Compound  Symmetry  Case  Functional  Remark  Result
In2Al2AsPSb2  Pmm2, #25  under uniaxial strain of -4.5% in the [100] direction  DFT (PBE)  -  E_strained − E_unstrained 13.53 meV per atom; uniaxial tensile stress (negative in compression) -3.402 GPa
trigonal Se  -  under biaxial strain of +0.5% in the (0001) plane  PBE+D3(BJ)  doubtful: it relaxed to a cell whose proportions differ from the given one's by over 8%  E_strained − E_unstrained 0.069 meV per atom; half-trace of the in-plane stress tensor (compression negative) 0.150 GPa